DFT results

| formula | symmetry | system | theory | remark | result |
|---|---|---|---|---|---|
| r-BN | - | carriers: holes | a thermal average over PBEsol's bands (fitted to HSE06's) | - | hole conductivity effective mass (HSE06 bands) 0.893 m0 |
| Mo3N4 | Pnnm, No. 58 | - | DFT-r2SCAN | - | net spin moment 0.00 Bohr magnetons per atom |
| matlockite-type PbBrF | - | - | DFT-r2SCAN | without LO-TO splitting | maximum zone-center phonon frequency (no LO-TO splitting) 272 cm^-1 |
| GeSiTe3 | R3m, No. 160 | - | r2SCAN+rVV10 | - | density ρ 5.85 g/cm^3; energy above the lowest-energy combination of other phases 78 meV atom⁻¹; cohesion energy 3.28 eV/atom; D(EF) 0.30 per eV per atom |